DFT results

- alpha-Ti (space group P63/mmc), (10-11) surface, 11.0 Å film: r²SCAN WF 3.93 eV; vs expt.: Ti (P63/mmc): work function 4.14 eV (mean of literature values, contact potential)
- VHfTaC3 (space group I4mm): GGA-PBEsol average DOS within approximately ±0.2 eV of the Fermi level 0.467 states/eV per atom